When the silylation channel of the gas-phase Al(CH3)2Cl + SiHCl3 reaction leading to Al(SiCl3)(CH3)Cl + CH4 is calculated with transition-state theory with Eckart tunneling on ωB97M-V//ωB97X-D3(BJ) (remark: not checked against measurements), the log₁₀ of the rate coefficient in cm³ molecule⁻¹ s⁻¹ at 100 °C in the high-pressure limit is -34.4, the log₁₀ of the rate coefficient in cm³ molecule⁻¹ s⁻¹ at 200 °C in the high-pressure limit is -30.4, the log₁₀ of the rate coefficient in cm³ molecule⁻¹ s⁻¹ at 300 °C in the high-pressure limit is -27.7 and the log₁₀ of the rate coefficient in cm³ molecule⁻¹ s⁻¹ at 400 °C in the high-pressure limit is -25.7. When [NbO(H3SiO4)(OH)3(H2O)]- in aqueous media (distorted octahedral, singlet, ligand bound by 1 O, protonated at O ×3; ligand, in any protonation state: silicate) is calculated with B3LYP-D4/C-PCM with no outer waters, the O–H bond length of the H with the most positive partial charge is 0.970 Å, the ZPE is 296.6 kJ mol⁻¹ and the coordination number of the Nb center is 6.